DFT results

KLi2(OH)3 (P21/m), (100) surface, ending in H over O by r²SCAN+rVV10 => tensile surface stress averaged over directions 0.3 N/m
C18H16CdN14O2 (P-1), (10-1) surface, ending in 2 H over C by r²SCAN+rVV10 => tensile surface stress averaged over directions 0.3 N/m
(101) silver(II) hexafluoroantimonate surface (P1̄), top layer 2 F, then F by r²SCAN+rVV10 => tensile surface stress averaged over directions 0.2 N/m
CdAs2 (I4122), (100) surface, ending in half a plane of Cd over As by r²SCAN+rVV10 => tensile surface stress averaged over directions 0.2 N/m
(0001) diantimony triselenide surface (R3̄c), top layer Sb, then 3 Se by r²SCAN+rVV10 => tensile surface stress averaged over directions 1.0 N/m
(001) Ca₂Pd₂In surface (C2/c), top layer a half layer of In, then Ca by DFT (r2SCAN) => tensile surface stress averaged over directions 1.1 N/m
LaCuZr2N4 (Cmcm), (100) surface, ending in LaCuZr2N4 over LaCuZr2N4 by DFT (r2SCAN) => tensile surface stress averaged over directions 0.2 N/m
(101) Sc₆Ga₂CO surface (P4/mmm), top layer a half layer of Sc₂O, then ScGa by DFT (r2SCAN) => tensile surface stress averaged over directions 0.8 N/m
BaGaGe (P63/mmc), (10-14) surface, ending in GaGe over GaGe and 4 Ba by DFT (r2SCAN) => tensile surface stress averaged over directions 0.8 N/m
(150) SrCaSnN surface (Cmcm), top layer Sn, then SrCa by DFT (r2SCAN) => tensile surface stress averaged over directions 0.9 N/m
(103) Ba₂NbO₄ surface (I4/mmm), top layer a half layer of O, then O and Ba by DFT (r2SCAN) => tensile surface stress averaged over directions -0.7 N/m
YPt2Si2 (P4/nmm), (100) surface, ending in YPt2Si2 over YPt2Si2 by DFT (r2SCAN) => tensile surface stress averaged over directions 2.8 N/m
GdAu (Cmcm), (001) surface, ending in GdAu over GdAu by DFT (r2SCAN) => tensile surface stress averaged over directions 1.1 N/m
AgCu2SbSe4 (I-42m), (101) surface, ending in half a plane of Ag over Se by DFT (r2SCAN) => tensile surface stress averaged over directions -0.4 N/m
(130) SrLaAuTe₂S surface (Cmcm), top layer Au, then S by r²SCAN+rVV10 => tensile surface stress averaged over directions 0.3 N/m
Fe3GaGe2 (P6/mmm), (0001) surface, ending in half a plane of Ge over Fe3Ga by DFT (r2SCAN) => tensile surface stress averaged over directions 1.1 N/m
(100) Mg₆Bi₂PN surface (Fm3̄m), top layer a half layer of Bi, then Mg by DFT (r2SCAN) => tensile surface stress averaged over directions 0.1 N/m
(100) Mo₃CoB₃ surface (Cmcm), top layer Mo₃CoB₃, then Mo₃CoB₃ by DFT (r2SCAN) => tensile surface stress averaged over directions 2.9 N/m
(111) Heusler Ni₂VAl surface, top layer a half layer of Al, then Ni by DFT (r2SCAN) => tensile surface stress averaged over directions 2.5 N/m
(100) CsCl-type CaPd surface, top layer a half layer of Ca, then Pd by DFT (r2SCAN) => tensile surface stress averaged over directions -1.3 N/m
(100) ErPS surface (Pnma), top layer P, then ErS by DFT (r2SCAN) (remark: 4f levels left out) => tensile surface stress averaged over directions 1.0 N/m
LaScGe (I4/mmm), (103) surface, ending in half a plane of Sc over Ge by DFT (r2SCAN) => tensile surface stress averaged over directions 0.7 N/m
YAgSn2S4 (P2/m), (100) surface, ending in half a plane of YSn over 2 S by DFT (r2SCAN) => tensile surface stress averaged over directions -0.6 N/m
(001) Y₃Se₄ surface (C2/m), top layer Se, then Y by r²SCAN+rVV10 => tensile surface stress averaged over directions 0.1 N/m